Calculated properties

formula  system  functional  remark  isotropic ²⁹Si hyperfine coupling a [MHz]  axial ²⁹Si hyperfine coupling b (A∥ = a + 2b) [MHz]
sinoite (disilicon dinitride oxide)  Co on the Si site (Co_Si), charge -1, spin 2, about C1 symmetry, nucleus: Si with 1 O at 1.63 Å and 3 N at 1.68 to 1.73 Å, 3.01 Å from the atom with the most spin  HSE06  the isotropic part lacks core polarization  2.11  -0.34